When the reaction Ir(CH2CHCHCH2)(Cp)* + O* → Ir(CH2CHCCH2)(Cp)* + OH* on Ir(211) precovered with 7.7 O per nm² (1.82 nm² of surface per periodic cell) is calculated with optB88-vdW//rev-vdW-DF2 (remark: the same calculation in rev-vdW-DF2 missed its lab check on clean surfaces' barriers; the clean surface's cell may differ in width), the ETS(covered) − ETS(clean), both relative to the gas phase is 2.77 eV.
When the reaction Ni(dmap)2* → Ni(CH3N(CH3)CHCH(CH3)O)(dmap)* + H* on Ni/Si-terminated NiSi(111) precovered with 5.2 Cl per nm² (1.54 nm² cell, dmap: 1-dimethylamino-2-propoxide) is calculated with RPBE//rev-vdW-DF2 (remark: the layer rearranges into a higher form than its reference, and a lower one may exist; the search may have missed a lower arrangement of the layer; the clean surface was searched harder than the layer), the ETS(covered) − ETS(clean), both relative to the gas phase is 1.90 eV.